Computed values

Compound & System & Theory & Remark & Quadrupole interaction constant C_Q of the ⁷¹Ga nucleus [MHz] \\
\hline
am-InGaZnO4 & Ga atom (bonded to 4 O at 1.81 to 1.87 Å) (the lower in coupling of 2 such), undefected host, quenched structure no. 4 & r2SCAN with semicore states & such values missed their lab check; a learned potential made the glass & -13.0 \\